Computed values

Formula, Functional, Thermal depth of the first trapped electron [eV], Relaxation energy for the first trapped electron [eV], Vertical trap depth of the first electron [eV], Effective U [eV], Binding energy (BE) [eV]
defect complex of a threefold-coordinated vacancy and an adjacent titanium impurity in HfO2 at Δμ(O) = −4 eV, "VASP (PBEsol, Makov-Payne)", 1.45, 0.955, 2.40, 0.344, 0.485